First-principles data

[r²SCAN] Y2PdGe (space group P21/m): theoretical density = 6.44 g/cm3, energy above the convex hull of competing phases = 8 meV atom⁻¹, cohesive energy = 5.03 eV per atom, electronic density of states at the Fermi level N(E_F) = 0.17 per eV per atom
[r²SCAN] Hf4ZrN6 (space group C2/m): theoretical density = 10.77 g/cm3, energy above the convex hull of competing phases = 35 meV atom⁻¹, cohesive energy = 7.36 eV per atom, electronic density of states at the Fermi level N(E_F) = 0.23 per eV per atom
[r²SCAN] RuSeS (space group P213): theoretical density = 7.21 g/cm3, energy above the convex hull of competing phases = 18 meV atom⁻¹, cohesive energy = 4.51 eV per atom
[PBEsol] LuCo3Be2 (space group P6/mmm): theoretical density = 8.87 g/cm3, energy above the convex hull of competing phases = 16 meV atom⁻¹, electronic density of states at the Fermi level N(E_F) = 1.25 per eV per atom
[r²SCAN+rVV10] In6WO12 (space group R-3): theoretical density = 7.62 g/cm3, energy above the convex hull of competing phases = 4 meV atom⁻¹, cohesive energy = 5.05 eV per atom
[r²SCAN+U] Li4V7O12 (space group P21): theoretical density = 4.49 g/cm3, energy above the convex hull of competing phases = 29 meV atom⁻¹
[r²SCAN+U] sarcopside-type nickel phosphate: theoretical density = 4.38 g/cm3, energy above the convex hull of competing phases = -31 meV atom⁻¹
[vdW-DF-cx] Rh5Cu (space group P4/mmm): theoretical density = 12.03 g/cm3, energy above the convex hull of competing phases = 40 meV atom⁻¹, electronic density of states at the Fermi level N(E_F) = 1.29 per eV per atom
[r²SCAN] Zr5Sn3 (space group P63/mcm): theoretical density = 7.40 g/cm3, energy above the convex hull of competing phases = -29 meV atom⁻¹, cohesive energy = 5.41 eV per atom, electronic density of states at the Fermi level N(E_F) = 0.49 per eV per atom
[r²SCAN] Th2Rh6Be (space group Fm-3m): theoretical density = 12.31 g/cm3, energy above the convex hull of competing phases = -20 meV atom⁻¹, cohesive energy = 6.18 eV per atom, electronic density of states at the Fermi level N(E_F) = 0.85 per eV per atom
[r²SCAN] thortveitite (scandium disilicate) (space group C2/m): theoretical density = 3.39 g/cm3, energy above the convex hull of competing phases = -31 meV atom⁻¹, cohesive energy = 6.83 eV per atom; vs observed: density = 3.3 g/cm³ (thortveitite)
[r²SCAN] CoRu3 (space group P63/mmc): theoretical density = 11.77 g/cm3, energy above the convex hull of competing phases = 128 meV atom⁻¹, cohesive energy = 5.78 eV per atom, electronic density of states at the Fermi level N(E_F) = 0.99 per eV per atom
[r²SCAN] Mn2CrSbO6 (space group R3): theoretical density = 5.59 g/cm3, energy above the convex hull of competing phases = 48 meV atom⁻¹, cohesive energy = 4.90 eV per atom
[r²SCAN+U] alpha-MnB2O4: theoretical density = 4.00 g/cm3, energy above the convex hull of competing phases = 20 meV atom⁻¹
[r²SCAN] Mg3ZrIr4 (space group P4/mmm): theoretical density = 12.52 g/cm3, energy above the convex hull of competing phases = 7 meV atom⁻¹, cohesive energy = 5.53 eV per atom, electronic density of states at the Fermi level N(E_F) = 0.32 per eV per atom
[r²SCAN] Sn2Te5 (space group C2/m): theoretical density = 6.22 g/cm3, energy above the convex hull of competing phases = 53 meV atom⁻¹, cohesive energy = 2.66 eV per atom, electronic density of states at the Fermi level N(E_F) = 0.55 per eV per atom
[r²SCAN] Y3Zr2Sb3 (space group P63/mcm): theoretical density = 6.68 g/cm3, energy above the convex hull of competing phases = 44 meV atom⁻¹, cohesive energy = 4.94 eV per atom, electronic density of states at the Fermi level N(E_F) = 0.52 per eV per atom
[PBEsol] CoPt2Al4 (space group R-3m): theoretical density = 9.11 g/cm3, energy above the convex hull of competing phases = -1 meV atom⁻¹, electronic density of states at the Fermi level N(E_F) = 0.16 per eV per atom
[r²SCAN] C5A3 (pentacalcium trialuminate): theoretical density = 3.06 g/cm3, energy above the convex hull of competing phases = 0 meV atom⁻¹, cohesive energy = 6.18 eV per atom; vs observed: density = 3067 kg/m³ (X-ray density)
[r²SCAN] LaZnGa (space group C2/m): theoretical density = 6.74 g/cm3, energy above the convex hull of competing phases = 14 meV atom⁻¹, cohesive energy = 3.36 eV per atom, electronic density of states at the Fermi level N(E_F) = 0.33 per eV per atom
[r²SCAN+rVV10] K3HfS3 (space group C2/m): theoretical density = 3.13 g/cm3, energy above the convex hull of competing phases = 62 meV atom⁻¹, cohesive energy = 4.17 eV per atom
[r²SCAN] Ag2InAlTe4 (space group I-4): theoretical density = 5.56 g/cm3, energy above the convex hull of competing phases = 0 meV atom⁻¹, cohesive energy = 3.01 eV per atom
[r²SCAN] NiSn(BO3)2 (space group R-3): theoretical density = 5.19 g/cm3, energy above the convex hull of competing phases = -28 meV atom⁻¹, cohesive energy = 5.81 eV per atom
[r²SCAN] Cu5S4 (space group I-42m): theoretical density = 5.03 g/cm3, energy above the convex hull of competing phases = 5 meV atom⁻¹, cohesive energy = 3.75 eV per atom, electronic density of states at the Fermi level N(E_F) = 0.65 per eV per atom
[r²SCAN] Y4Zn3Al (space group Pmmm): theoretical density = 5.25 g/cm3, energy above the convex hull of competing phases = 5 meV atom⁻¹, cohesive energy = 3.47 eV per atom, electronic density of states at the Fermi level N(E_F) = 0.74 per eV per atom
[HSE06] Sr3Nb5O15 (space group P4/mbm): theoretical density = 5.29 g/cm3, energy above the convex hull of competing phases = 41 meV atom⁻¹
[r²SCAN] lithium pyrosilicate (Li6Si2O7) (space group P-421m): theoretical density = 2.44 g/cm3, energy above the convex hull of competing phases = 16 meV atom⁻¹, cohesive energy = 5.19 eV per atom
[r²SCAN] Li4Sr2MgSi2N6 (space group C2/m): theoretical density = 3.47 g/cm3, energy above the convex hull of competing phases = 44 meV atom⁻¹, cohesive energy = 4.34 eV per atom
[r²SCAN] Ag2ZnIn2S5 (space group Cm): theoretical density = 4.74 g/cm3, energy above the convex hull of competing phases = 21 meV atom⁻¹, cohesive energy = 3.30 eV per atom
[r²SCAN] ZnGaSnSb3 (space group Imm2): theoretical density = 5.58 g/cm3, energy above the convex hull of competing phases = 31 meV atom⁻¹, cohesive energy = 2.64 eV per atom, electronic density of states at the Fermi level N(E_F) = 0.00 per eV per atom
[r²SCAN+U] alpha-MnMoO4-type CrVO4 (space group C2/m): theoretical density = 3.93 g/cm3, energy above the convex hull of competing phases = 12 meV atom⁻¹
[r²SCAN] MoNiP (space group P-62m): theoretical density = 8.47 g/cm3, energy above the convex hull of competing phases = -43 meV atom⁻¹, cohesive energy = 5.14 eV per atom, electronic density of states at the Fermi level N(E_F) = 0.79 per eV per atom; vs observed: density = 8.26 g/cm³ (ordered Fe2P (C22) type, measured density)